Computed values

* Cu in Fm-3m, +0.8% uniaxial strain along [111]: revTPSS electronic density of states near the Fermi level (within about 0.2 eV) 0.295 states/eV per atom, mean Fermi velocity ⟨vF⟩ 11.02 10⁵ m/s, strain-induced change in total energy 0.363 meV per atom, tension-positive uniaxial stress 1.723 GPa
* Fe2Co3Ag3 in No. 99, +0.75% uniaxial deformation along [001]: DFT (PBEsol) electronic density of states near the Fermi level (within about 0.2 eV) 0.782 states/eV per atom, highest spin magnetic moment among all atomic sites 2.828 Bohr magnetons
* SiIn in I-4m2: r2SCAN+D3(BJ) electronic density of states near the Fermi level (within about 0.2 eV) 0.435 states/eV per atom, mean Fermi velocity ⟨vF⟩ 10.69 10⁵ m/s
* VSSe, sheet, -0.5% biaxial strain in its plane: DFT-LDA electronic density of states near the Fermi level (within about 0.2 eV) 0.770 states/eV per atom, highest spin magnetic moment among all atomic sites 0.000 Bohr magnetons